Relaxed structures from a DFT study of these cases:
- a 2-atom Zn cluster on β-Si3N4(10-10) with 4.5 NH2 and 4.5 NH per nm²
- a single Zn adatom on β-Si3N4(10-10) with 4.5 NH2 and 4.5 NH per nm²
- a 3-atom Zn cluster on β-Si3N4(10-10) with 4.5 NH2 and 4.5 NH per nm²
- a 4-atom Zn cluster on β-Si3N4(10-10) with 4.5 NH2 and 4.5 NH per nm²
- a 5-atom Zn cluster on β-Si3N4(10-10) with 4.5 NH2 and 4.5 NH per nm²
- a 6-atom Zn cluster on β-Si3N4(10-10) with 4.5 NH2 and 4.5 NH per nm²

They can include metastable forms and reference structures, such as a clean host or a free molecule. Learned potentials proposed many of the starting structures, and made any amorphous part.

A slab (H30N54Si36Zn5), relaxed in r2SCAN+rVV10 with the first 48 atoms held:
125
Lattice="11.5584 0 0 -1.5723 11.451 0 0 0 27.6" pbc="T T F"
H 10.956 0.417 2
H 8.768 2.326 2
H 6.58 4.234 2
H 4.391 6.142 2
H 2.203 8.051 2
H 0.014 9.96 2
H 4.838 0.961 3.159
H 2.649 2.87 3.159
H 0.461 4.778 3.159
H 9.831 6.686 3.159
H 7.642 8.595 3.159
H 5.454 10.504 3.159
Si 10.872 0.317 3.477
Si 8.683 2.225 3.477
Si 6.495 4.134 3.477
Si 4.306 6.042 3.477
Si 2.118 7.951 3.477
Si -0.071 9.859 3.477
N 5.232 0.477 3.956
N 9.247 0.663 3.975
N 3.044 2.386 3.956
N 7.058 2.571 3.975
N 0.855 4.294 3.956
N 4.87 4.48 3.975
N 10.225 6.203 3.956
N 2.681 6.388 3.975
N 8.037 8.111 3.956
N 0.493 8.297 3.975
N 5.848 10.02 3.956
N 9.863 10.205 3.975
N 0.355 1.511 4.179
N 9.725 3.42 4.179
N 7.536 5.328 4.179
N 5.348 7.237 4.179
N 3.159 9.145 4.179
N 0.971 11.054 4.179
Si 1.998 1.186 4.629
Si -0.19 3.095 4.629
Si 9.18 5.004 4.629
Si 6.991 6.912 4.629
Si 4.803 8.82 4.629
Si 2.614 10.729 4.629
Si 6.138 1.516 4.997
Si 3.95 3.425 4.997
Si 1.761 5.333 4.997
Si -0.427 7.242 4.997
Si 8.943 9.15 4.997
Si 6.754 11.059 4.997
N 7.249 0.598 5.942
N 5.061 2.506 5.944
N 2.879 4.418 5.945
N 10.062 8.235 5.948
N 7.867 10.141 5.944
N 0.692 6.331 5.951
N 2.115 1.271 6.351
N -0.082 3.171 6.354
N 9.303 5.087 6.359
N 7.114 6.993 6.357
N 4.929 8.905 6.359
N 2.743 10.822 6.357
Si 3.244 0.365 7.304
Si 1.046 2.256 7.304
Si 10.424 4.168 7.314
Si 8.244 6.083 7.309
Si 6.061 7.998 7.308
Si 3.873 9.915 7.306
Si 7.385 0.742 7.666
Si 5.194 2.642 7.666
Si 3.001 4.54 7.668
Si 0.811 6.459 7.678
Si 10.185 8.376 7.676
Si 7.998 10.287 7.669
N 9.02 0.417 8.13
N 6.832 2.324 8.126
N 9.633 9.954 8.142
N 4.641 4.219 8.153
N 2.456 6.124 8.161
N 0.266 8.038 8.174
N 4.154 1.437 8.275
N 1.951 3.342 8.264
N -0.228 5.249 8.293
N 9.139 7.169 8.287
N 6.955 9.075 8.301
N 4.778 10.98 8.293
N 0.166 1.234 8.39
N 9.54 3.147 8.406
N 7.356 5.056 8.394
N 5.168 6.955 8.381
N 2.974 8.871 8.373
N 0.782 10.786 8.376
Si 5.719 5.375 8.844
Si 3.537 7.303 8.811
Si 1.34 9.217 8.843
Si 10.094 1.56 8.871
Si 7.903 3.468 8.854
Si -0.851 11.109 8.862
H 0.025 4.88 9.203
H 9.336 6.839 9.226
H 7.258 8.675 9.178
H 5.055 10.597 9.186
H 4.191 1.233 9.264
H 1.99 3.14 9.257
N 7.816 3.137 10.545
N 10.035 1.243 10.562
N 5.581 5.218 10.555
N 3.422 7.136 10.579
N 1.347 9.024 10.572
N -0.908 10.808 10.559
H 5.02 4.474 10.949
H 2.768 7.853 10.927
H 0.403 9.091 10.945
H 9.718 10.977 10.927
H 9.131 1.466 10.963
H 6.897 3.103 10.959
H 4.328 7.174 11.033
H 1.867 9.774 11.022
H 10.755 1.702 11.113
H 6.387 5.407 11.132
H -0.268 11.379 11.104
H 8.447 3.644 11.154
Zn 2.539 5.407 11.288
Zn 10.212 5.915 11.536
Zn 2.601 2.805 11.753
Zn 0.444 4.033 11.861
Zn 2.109 4.329 13.684

A slab (H30N54Si36Zn5), relaxed in r2SCAN+rVV10 with the first 48 atoms held:
125
Lattice="11.5584 0 0 -1.5723 11.451 0 0 0 27.6" pbc="T T F"
H 10.956 0.417 2
H 8.768 2.326 2
H 6.58 4.234 2
H 4.391 6.142 2
H 2.203 8.051 2
H 0.014 9.96 2
H 4.838 0.961 3.159
H 2.649 2.87 3.159
H 0.461 4.778 3.159
H 9.831 6.686 3.159
H 7.642 8.595 3.159
H 5.454 10.504 3.159
Si 10.872 0.317 3.477
Si 8.683 2.225 3.477
Si 6.495 4.134 3.477
Si 4.306 6.042 3.477
Si 2.118 7.951 3.477
Si -0.071 9.859 3.477
N 5.232 0.477 3.956
N 9.247 0.663 3.975
N 3.044 2.386 3.956
N 7.058 2.571 3.975
N 0.855 4.294 3.956
N 4.87 4.48 3.975
N 10.225 6.203 3.956
N 2.681 6.388 3.975
N 8.037 8.111 3.956
N 0.493 8.297 3.975
N 5.848 10.02 3.956
N 9.863 10.205 3.975
N 0.355 1.511 4.179
N 9.725 3.42 4.179
N 7.536 5.328 4.179
N 5.348 7.237 4.179
N 3.159 9.145 4.179
N 0.971 11.054 4.179
Si 1.998 1.186 4.629
Si -0.19 3.095 4.629
Si 9.18 5.004 4.629
Si 6.991 6.912 4.629
Si 4.803 8.82 4.629
Si 2.614 10.729 4.629
Si 6.138 1.516 4.997
Si 3.95 3.425 4.997
Si 1.761 5.333 4.997
Si -0.427 7.242 4.997
Si 8.943 9.15 4.997
Si 6.754 11.059 4.997
N 7.255 0.603 5.945
N 5.061 2.506 5.946
N 2.873 4.416 5.947
N 0.684 6.324 5.945
N 10.055 8.235 5.945
N 7.871 10.147 5.945
N 2.12 1.264 6.358
N -0.065 3.176 6.359
N 9.305 5.083 6.358
N 7.116 6.989 6.357
N 4.926 8.899 6.357
N 2.739 10.809 6.357
Si 3.241 0.343 7.309
Si 1.054 2.255 7.309
Si 10.422 4.162 7.31
Si 8.229 6.064 7.309
Si 6.038 7.971 7.306
Si 3.851 9.882 7.308
Si 7.366 0.722 7.672
Si 5.179 2.632 7.675
Si 2.994 4.543 7.676
Si 0.806 6.448 7.673
Si 10.175 8.353 7.671
Si 7.985 10.262 7.672
N 6.814 2.295 8.15
N 0.246 8.021 8.148
N 8.998 0.382 8.163
N 4.626 4.207 8.155
N 2.437 6.117 8.153
N 9.617 9.928 8.161
N 4.137 1.42 8.297
N 1.948 3.331 8.309
N -0.238 5.237 8.308
N 9.134 7.139 8.304
N 6.953 9.04 8.299
N 4.765 10.95 8.295
N 0.154 1.211 8.366
N 9.527 3.12 8.371
N 7.339 5.026 8.371
N 5.149 6.934 8.368
N 2.961 8.846 8.372
N 0.773 10.749 8.366
Si 10.084 1.546 8.837
Si 7.894 3.452 8.849
Si 1.332 9.175 8.845
Si -0.85 11.091 8.836
Si 5.71 5.363 8.855
Si 3.523 7.271 8.857
H 2.304 2.892 9.149
H 0.123 4.796 9.144
H 9.501 6.69 9.134
H 7.352 8.559 9.099
H 5.134 10.487 9.121
H 4.407 1.045 9.201
N 1.272 8.906 10.547
N 10.03 1.319 10.565
N 7.84 3.186 10.558
N 5.674 5.109 10.562
N 3.487 7.016 10.563
N -0.913 10.897 10.566
H 9.101 1.549 10.915
H 6.923 3.418 10.934
H 9.823 11.379 10.93
H 4.766 5.335 10.957
H 2.582 7.246 10.961
H 0.353 9.023 10.96
H 10.683 1.918 11.061
H 8.528 3.715 11.083
H 6.376 5.635 11.072
H 4.197 7.535 11.071
H 1.942 9.43 11.1
H -0.093 11.243 11.052
Zn 5.769 0.119 11.421
Zn 6.351 9.909 11.38
Zn 8.946 8.78 11.455
Zn 8.262 10.724 13.105
Zn -0.942 9.317 13.55

A slab (H30N54Si36Zn5), relaxed in r2SCAN+rVV10 with the first 48 atoms held:
125
Lattice="11.5584 0 0 -1.5723 11.451 0 0 0 27.6" pbc="T T F"
H 10.956 0.417 2
H 8.768 2.326 2
H 6.58 4.234 2
H 4.391 6.142 2
H 2.203 8.051 2
H 0.014 9.96 2
H 4.838 0.961 3.159
H 2.649 2.87 3.159
H 0.461 4.778 3.159
H 9.831 6.686 3.159
H 7.642 8.595 3.159
H 5.454 10.504 3.159
Si 10.872 0.317 3.477
Si 8.683 2.225 3.477
Si 6.495 4.134 3.477
Si 4.306 6.042 3.477
Si 2.118 7.951 3.477
Si -0.071 9.859 3.477
N 5.232 0.477 3.956
N 9.247 0.663 3.975
N 3.044 2.386 3.956
N 7.058 2.571 3.975
N 0.855 4.294 3.956
N 4.87 4.48 3.975
N 10.225 6.203 3.956
N 2.681 6.388 3.975
N 8.037 8.111 3.956
N 0.493 8.297 3.975
N 5.848 10.02 3.956
N 9.863 10.205 3.975
N 0.355 1.511 4.179
N 9.725 3.42 4.179
N 7.536 5.328 4.179
N 5.348 7.237 4.179
N 3.159 9.145 4.179
N 0.971 11.054 4.179
Si 1.998 1.186 4.629
Si -0.19 3.095 4.629
Si 9.18 5.004 4.629
Si 6.991 6.912 4.629
Si 4.803 8.82 4.629
Si 2.614 10.729 4.629
Si 6.138 1.516 4.997
Si 3.95 3.425 4.997
Si 1.761 5.333 4.997
Si -0.427 7.242 4.997
Si 8.943 9.15 4.997
Si 6.754 11.059 4.997
N 7.249 0.596 5.947
N 5.059 2.504 5.945
N 2.872 4.417 5.945
N 0.687 6.329 5.947
N 10.059 8.238 5.948
N 7.871 10.146 5.946
N 2.124 1.267 6.355
N -0.066 3.177 6.357
N 9.303 5.083 6.359
N 7.113 6.986 6.358
N 4.928 8.898 6.357
N 2.74 10.807 6.356
Si 3.241 0.343 7.304
Si 1.049 2.249 7.303
Si 10.413 4.154 7.307
Si 8.22 6.058 7.31
Si 6.036 7.968 7.308
Si 3.856 9.883 7.307
Si 7.365 0.719 7.676
Si 5.178 2.629 7.672
Si 2.993 4.538 7.672
Si 0.805 6.445 7.674
Si 10.171 8.353 7.676
Si 7.981 10.262 7.674
N 6.81 2.294 8.144
N 4.622 4.203 8.143
N 8.998 0.382 8.158
N 2.433 6.11 8.163
N 0.244 8.016 8.165
N 9.613 9.923 8.168
N 4.132 1.419 8.304
N 1.944 3.327 8.3
N -0.239 5.228 8.312
N 9.14 7.124 8.311
N 6.96 9.03 8.296
N 4.756 10.954 8.298
N 0.15 1.206 8.354
N 9.521 3.114 8.364
N 7.335 5.021 8.376
N 5.146 6.927 8.369
N 2.957 8.837 8.357
N 0.766 10.747 8.352
Si 10.083 1.544 8.846
Si 1.336 9.183 8.837
Si -0.855 11.092 8.839
Si 7.892 3.444 8.855
Si 5.704 5.352 8.857
Si 3.525 7.27 8.852
H 2.297 2.892 9.144
H 0.205 4.715 9.069
H 9.595 6.604 9.055
H 7.365 8.544 9.089
H 4.463 1 9.163
H 5.036 10.575 9.197
N 10.056 1.299 10.558
N 7.846 3.152 10.551
N 5.643 5.067 10.551
N 3.48 7.044 10.565
N 1.309 8.98 10.559
N -0.891 10.879 10.561
H 9.14 1.507 10.946
H 9.779 11.208 10.937
H 6.936 3.355 10.953
H 4.73 5.228 10.962
H 2.609 7.364 10.976
H 0.428 9.287 10.963
H 2.067 9.451 11.042
H -0.152 11.376 11.048
H 10.738 1.857 11.062
H 8.544 3.649 11.096
H 6.343 5.542 11.113
H 4.254 7.462 11.071
Zn 9.12 8.336 11.244
Zn -0.455 6.582 11.307
Zn 6.854 9.845 11.414
Zn 1.481 4.696 11.47
Zn 8.759 5.997 12.445

A slab (H30N54Si36Zn5), relaxed in r2SCAN+rVV10 with the first 48 atoms held:
125
Lattice="11.5584 0 0 -1.5723 11.451 0 0 0 27.6" pbc="T T F"
H 10.956 0.417 2
H 8.768 2.326 2
H 6.58 4.234 2
H 4.391 6.142 2
H 2.203 8.051 2
H 0.014 9.96 2
H 4.838 0.961 3.159
H 2.649 2.87 3.159
H 0.461 4.778 3.159
H 9.831 6.686 3.159
H 7.642 8.595 3.159
H 5.454 10.504 3.159
Si 10.872 0.317 3.477
Si 8.683 2.225 3.477
Si 6.495 4.134 3.477
Si 4.306 6.042 3.477
Si 2.118 7.951 3.477
Si -0.071 9.859 3.477
N 5.232 0.477 3.956
N 9.247 0.663 3.975
N 3.044 2.386 3.956
N 7.058 2.571 3.975
N 0.855 4.294 3.956
N 4.87 4.48 3.975
N 10.225 6.203 3.956
N 2.681 6.388 3.975
N 8.037 8.111 3.956
N 0.493 8.297 3.975
N 5.848 10.02 3.956
N 9.863 10.205 3.975
N 0.355 1.511 4.179
N 9.725 3.42 4.179
N 7.536 5.328 4.179
N 5.348 7.237 4.179
N 3.159 9.145 4.179
N 0.971 11.054 4.179
Si 1.998 1.186 4.629
Si -0.19 3.095 4.629
Si 9.18 5.004 4.629
Si 6.991 6.912 4.629
Si 4.803 8.82 4.629
Si 2.614 10.729 4.629
Si 6.138 1.516 4.997
Si 3.95 3.425 4.997
Si 1.761 5.333 4.997
Si -0.427 7.242 4.997
Si 8.943 9.15 4.997
Si 6.754 11.059 4.997
N 7.249 0.596 5.946
N 5.059 2.506 5.945
N 2.873 4.418 5.947
N 0.687 6.33 5.95
N 10.061 8.239 5.947
N 7.871 10.146 5.944
N 2.122 1.266 6.356
N -0.068 3.174 6.358
N 9.303 5.08 6.359
N 7.116 6.987 6.357
N 4.93 8.901 6.356
N 2.74 10.809 6.356
Si 3.241 0.344 7.305
Si 1.048 2.249 7.306
Si 10.412 4.152 7.31
Si 8.222 6.057 7.308
Si 6.038 7.97 7.306
Si 3.856 9.885 7.307
Si 7.365 0.72 7.674
Si 5.179 2.63 7.673
Si 2.994 4.539 7.676
Si 0.804 6.445 7.679
Si 10.172 8.352 7.674
Si 7.981 10.262 7.672
N 6.811 2.296 8.141
N 8.998 0.383 8.151
N 4.625 4.205 8.15
N 2.435 6.112 8.161
N 0.244 8.017 8.17
N 9.612 9.922 8.165
N 4.134 1.419 8.302
N 1.944 3.328 8.3
N -0.242 5.229 8.313
N 9.141 7.126 8.307
N 6.962 9.029 8.299
N 4.759 10.953 8.3
N 0.15 1.206 8.361
N 9.522 3.113 8.372
N 7.335 5.019 8.371
N 5.147 6.928 8.361
N 2.957 8.838 8.354
N 0.765 10.748 8.354
Si 10.079 1.54 8.85
Si 3.526 7.272 8.849
Si 1.338 9.185 8.841
Si -0.856 11.091 8.837
Si 7.891 3.444 8.858
Si 5.708 5.357 8.858
H 0.191 4.727 9.083
H 9.588 6.606 9.055
H 7.388 8.529 9.072
H 4.453 1.008 9.17
H 2.276 2.906 9.159
H 5.049 10.565 9.19
N 10.033 1.267 10.558
N 7.827 3.146 10.552
N 5.668 5.097 10.559
N 3.502 7.054 10.56
N 1.32 8.993 10.563
N -0.909 10.866 10.563
H 9.11 1.467 10.936
H 6.913 3.342 10.946
H 9.762 11.224 10.92
H 4.766 5.299 10.977
H 2.613 7.294 10.985
H 0.461 9.33 10.986
H 2.109 9.414 11.04
H 10.698 1.827 11.088
H 8.524 3.628 11.114
H 6.391 5.569 11.089
H 4.247 7.527 11.061
H -0.17 11.36 11.055
Zn 9.278 8.415 11.235
Zn -0.41 6.577 11.375
Zn 6.923 9.764 11.438
Zn 1.484 4.67 11.464
Zn 10.675 4.227 12.561

A slab (H30N54Si36Zn5), relaxed in r2SCAN+rVV10 with the first 48 atoms held:
125
Lattice="11.5584 0 0 -1.5723 11.451 0 0 0 27.6" pbc="T T F"
H 10.956 0.417 2
H 8.768 2.326 2
H 6.58 4.234 2
H 4.391 6.142 2
H 2.203 8.051 2
H 0.014 9.96 2
H 4.838 0.961 3.159
H 2.649 2.87 3.159
H 0.461 4.778 3.159
H 9.831 6.686 3.159
H 7.642 8.595 3.159
H 5.454 10.504 3.159
Si 10.872 0.317 3.477
Si 8.683 2.225 3.477
Si 6.495 4.134 3.477
Si 4.306 6.042 3.477
Si 2.118 7.951 3.477
Si -0.071 9.859 3.477
N 5.232 0.477 3.956
N 9.247 0.663 3.975
N 3.044 2.386 3.956
N 7.058 2.571 3.975
N 0.855 4.294 3.956
N 4.87 4.48 3.975
N 10.225 6.203 3.956
N 2.681 6.388 3.975
N 8.037 8.111 3.956
N 0.493 8.297 3.975
N 5.848 10.02 3.956
N 9.863 10.205 3.975
N 0.355 1.511 4.179
N 9.725 3.42 4.179
N 7.536 5.328 4.179
N 5.348 7.237 4.179
N 3.159 9.145 4.179
N 0.971 11.054 4.179
Si 1.998 1.186 4.629
Si -0.19 3.095 4.629
Si 9.18 5.004 4.629
Si 6.991 6.912 4.629
Si 4.803 8.82 4.629
Si 2.614 10.729 4.629
Si 6.138 1.516 4.997
Si 3.95 3.425 4.997
Si 1.761 5.333 4.997
Si -0.427 7.242 4.997
Si 8.943 9.15 4.997
Si 6.754 11.059 4.997
N 7.253 0.599 5.948
N 5.075 2.515 5.944
N 0.688 6.327 5.949
N 10.056 8.236 5.946
N 7.867 10.139 5.944
N 2.878 4.418 5.95
N 2.106 1.264 6.354
N -0.066 3.182 6.356
N 9.303 5.092 6.362
N 7.115 7.002 6.361
N 4.922 8.909 6.358
N 2.724 10.807 6.354
Si 3.237 0.354 7.307
Si 1.06 2.268 7.313
Si 10.441 4.185 7.308
Si 8.254 6.108 7.311
Si 6.053 8.006 7.312
Si 3.857 9.906 7.314
Si 7.382 0.731 7.673
Si 5.195 2.641 7.666
Si 3.002 4.556 7.676
Si 0.821 6.475 7.676
Si 10.196 8.386 7.671
Si 8.005 10.281 7.665
N 9.023 0.407 8.135
N 4.651 4.227 8.142
N 0.272 8.056 8.138
N 9.641 9.966 8.14
N 6.844 2.32 8.159
N 2.459 6.139 8.156
N 4.145 1.445 8.253
N 1.957 3.353 8.292
N -0.227 5.264 8.305
N 9.16 7.171 8.302
N 6.971 9.072 8.282
N 4.766 10.984 8.28
N 0.169 1.249 8.4
N 9.546 3.145 8.38
N 7.357 5.074 8.399
N 5.167 6.974 8.399
N 2.974 8.881 8.397
N 0.785 10.792 8.406
Si 10.088 1.562 8.84
Si 7.915 3.499 8.816
Si 5.714 5.395 8.824
Si 3.525 7.306 8.865
Si 1.34 9.208 8.877
Si -0.848 11.117 8.87
H 0.073 4.863 9.184
H 9.487 6.753 9.162
H 7.1 8.799 9.245
H 4.16 1.278 9.256
H 2.106 3.069 9.255
H 4.735 10.845 9.282
N 9.872 1.378 10.543
N 7.782 3.384 10.58
N 5.597 5.122 10.57
N 3.496 7.036 10.575
N 1.28 8.896 10.57
N -0.91 10.827 10.566
H 9.338 0.6 10.91
H 8.405 2.624 10.885
H 4.683 5.495 10.866
H 8.138 4.226 11.026
H 2.562 7.169 10.955
H 0.36 9.095 10.95
H 9.741 10.843 11.005
H 6.288 5.662 11.087
H 4.108 7.662 11.09
H 1.947 9.438 11.114
H -0.246 11.338 11.139
H 10.597 1.662 11.187
Zn 5.766 3.045 11.249
Zn 4.408 0.755 11.544
Zn 3.036 2.835 11.995
Zn 6.82 0.262 12.258
Zn 4.97 1.942 13.553

A slab (H30N54Si36Zn5), relaxed in PBEsol with the first 48 atoms held:
125
Lattice="11.5584 0 0 -1.5723 11.451 0 0 0 27.6" pbc="T T F"
H 10.956 0.417 2
H 8.768 2.326 2
H 6.58 4.234 2
H 4.391 6.142 2
H 2.203 8.051 2
H 0.014 9.96 2
H 4.838 0.961 3.159
H 2.649 2.87 3.159
H 0.461 4.778 3.159
H 9.831 6.686 3.159
H 7.642 8.595 3.159
H 5.454 10.504 3.159
Si 10.872 0.317 3.477
Si 8.683 2.225 3.477
Si 6.495 4.134 3.477
Si 4.306 6.042 3.477
Si 2.118 7.951 3.477
Si -0.071 9.859 3.477
N 5.232 0.477 3.956
N 9.247 0.663 3.975
N 3.044 2.386 3.956
N 7.058 2.571 3.975
N 0.855 4.294 3.956
N 4.87 4.48 3.975
N 10.225 6.203 3.956
N 2.681 6.388 3.975
N 8.037 8.111 3.956
N 0.493 8.297 3.975
N 5.848 10.02 3.956
N 9.863 10.205 3.975
N 0.355 1.511 4.179
N 9.725 3.42 4.179
N 7.536 5.328 4.179
N 5.348 7.237 4.179
N 3.159 9.145 4.179
N 0.971 11.054 4.179
Si 1.998 1.186 4.629
Si -0.19 3.095 4.629
Si 9.18 5.004 4.629
Si 6.991 6.912 4.629
Si 4.803 8.82 4.629
Si 2.614 10.729 4.629
Si 6.138 1.516 4.997
Si 3.95 3.425 4.997
Si 1.761 5.333 4.997
Si -0.427 7.242 4.997
Si 8.943 9.15 4.997
Si 6.754 11.059 4.997
N 7.874 10.15 5.95
N 7.25 0.598 5.953
N 5.061 2.508 5.951
N 2.874 4.419 5.953
N 0.689 6.331 5.955
N 10.063 8.242 5.952
N 2.128 1.27 6.363
N -0.061 3.179 6.364
N 9.309 5.084 6.365
N 7.119 6.989 6.364
N 4.933 8.903 6.364
N 2.744 10.81 6.363
Si 3.246 0.348 7.319
Si 1.053 2.253 7.319
Si 10.418 4.157 7.323
Si 8.228 6.061 7.321
Si 6.044 7.974 7.32
Si 3.861 9.889 7.321
Si 7.367 0.722 7.686
Si 5.181 2.633 7.684
Si 2.997 4.542 7.686
Si 0.807 6.448 7.689
Si 10.175 8.354 7.684
Si 7.984 10.264 7.683
N 9.002 0.385 8.165
N 6.814 2.298 8.158
N 4.627 4.207 8.166
N 2.438 6.114 8.177
N 0.248 8.021 8.181
N 9.618 9.926 8.176
N 4.139 1.419 8.333
N 1.949 3.328 8.332
N -0.235 5.228 8.345
N 9.15 7.123 8.337
N 6.973 9.024 8.331
N 4.765 10.951 8.331
N 0.156 1.212 8.382
N 9.529 3.118 8.393
N 7.341 5.024 8.392
N 5.152 6.931 8.383
N 2.963 8.843 8.379
N 0.772 10.753 8.377
Si 10.084 1.543 8.875
Si 7.896 3.447 8.886
Si 5.713 5.358 8.882
Si 3.529 7.273 8.876
Si 1.34 9.186 8.868
Si -0.853 11.093 8.864
H 9.668 6.562 9.029
H 7.485 8.473 9.034
H 4.553 0.937 9.136
H 2.366 2.846 9.135
H 0.272 4.68 9.055
H 5.134 10.505 9.18
N 10.024 1.268 10.589
N 7.829 3.153 10.586
N 5.661 5.094 10.59
N 3.49 7.048 10.593
N 1.297 8.982 10.594
N -0.926 10.868 10.593
H 9.076 1.481 10.939
H 9.725 11.25 10.924
H 6.903 3.394 10.964
H 4.74 5.329 10.984
H 2.577 7.306 10.992
H 0.41 9.33 10.986
H 10.669 1.866 11.125
H 8.539 3.647 11.144
H 6.379 5.599 11.116
H 4.227 7.551 11.096
H 2.075 9.428 11.085
H -0.188 11.375 11.093
Zn 9.293 8.429 11.238
Zn -0.41 6.588 11.408
Zn 6.903 9.687 11.415
Zn 1.501 4.696 11.467
Zn 10.684 4.213 12.528

A slab (H30N54Si36Zn5), relaxed in rev-vdW-DF2 with the first 48 atoms held:
125
Lattice="11.5584 0 0 -1.5723 11.451 0 0 0 27.6" pbc="T T F"
H 10.956 0.417 2
H 8.768 2.326 2
H 6.58 4.234 2
H 4.391 6.142 2
H 2.203 8.051 2
H 0.014 9.96 2
H 4.838 0.961 3.159
H 2.649 2.87 3.159
H 0.461 4.778 3.159
H 9.831 6.686 3.159
H 7.642 8.595 3.159
H 5.454 10.504 3.159
Si 10.872 0.317 3.477
Si 8.683 2.225 3.477
Si 6.495 4.134 3.477
Si 4.306 6.042 3.477
Si 2.118 7.951 3.477
Si -0.071 9.859 3.477
N 5.232 0.477 3.956
N 9.247 0.663 3.975
N 3.044 2.386 3.956
N 7.058 2.571 3.975
N 0.855 4.294 3.956
N 4.87 4.48 3.975
N 10.225 6.203 3.956
N 2.681 6.388 3.975
N 8.037 8.111 3.956
N 0.493 8.297 3.975
N 5.848 10.02 3.956
N 9.863 10.205 3.975
N 0.355 1.511 4.179
N 9.725 3.42 4.179
N 7.536 5.328 4.179
N 5.348 7.237 4.179
N 3.159 9.145 4.179
N 0.971 11.054 4.179
Si 1.998 1.186 4.629
Si -0.19 3.095 4.629
Si 9.18 5.004 4.629
Si 6.991 6.912 4.629
Si 4.803 8.82 4.629
Si 2.614 10.729 4.629
Si 6.138 1.516 4.997
Si 3.95 3.425 4.997
Si 1.761 5.333 4.997
Si -0.427 7.242 4.997
Si 8.943 9.15 4.997
Si 6.754 11.059 4.997
N 7.248 0.596 5.956
N 5.06 2.506 5.957
N 2.875 4.418 5.956
N 0.688 6.329 5.955
N 10.059 8.238 5.955
N 7.869 10.144 5.954
N 2.124 1.266 6.368
N -0.066 3.174 6.369
N 9.305 5.083 6.37
N 7.117 6.992 6.369
N 4.93 8.902 6.368
N 2.739 10.808 6.367
Si 3.248 0.351 7.331
Si 1.058 2.258 7.33
Si 10.426 4.166 7.331
Si 8.236 6.074 7.331
Si 6.049 7.985 7.331
Si 3.863 9.893 7.332
Si 7.382 0.738 7.69
Si 5.196 2.647 7.691
Si 3.01 4.556 7.689
Si 0.82 6.464 7.688
Si 10.189 8.373 7.687
Si 7.999 10.281 7.688
N 9.021 0.408 8.167
N 6.834 2.319 8.164
N 4.646 4.229 8.17
N 2.455 6.134 8.17
N 0.266 8.041 8.174
N 9.637 9.949 8.175
N 4.146 1.436 8.328
N 1.96 3.343 8.328
N -0.225 5.247 8.336
N 9.156 7.146 8.335
N 6.972 9.052 8.326
N 4.768 10.973 8.321
N 0.176 1.233 8.427
N 9.548 3.141 8.432
N 7.358 5.046 8.426
N 5.167 6.955 8.424
N 2.979 8.864 8.426
N 0.791 10.773 8.425
Si 10.097 1.557 8.901
Si 7.91 3.465 8.907
Si 5.725 5.377 8.908
Si 3.535 7.283 8.903
Si 1.347 9.194 8.902
Si -0.842 11.104 8.901
H 0.196 4.754 9.127
H 9.605 6.628 9.094
H 7.373 8.57 9.135
H 4.454 1.028 9.212
H 2.306 2.905 9.184
H 5.034 10.594 9.233
N 10.022 1.263 10.616
N 7.831 3.171 10.617
N 5.66 5.101 10.622
N 3.456 7.002 10.618
N 1.271 8.932 10.623
N -0.916 10.842 10.624
H 9.084 1.462 10.983
H 6.906 3.404 10.994
H 4.739 5.342 11.006
H 2.526 7.222 10.99
H 0.367 9.235 11.003
H 9.727 11.146 10.984
H 2.013 9.398 11.149
H -0.198 11.357 11.142
H 10.689 1.813 11.168
H 8.532 3.672 11.17
H 6.371 5.611 11.154
H 4.145 7.537 11.155
Zn 8.855 8.143 11.484
Zn -0.576 6.253 11.576
Zn 6.301 9.748 11.571
Zn 1.404 4.177 11.675
Zn 10.526 3.963 13.277
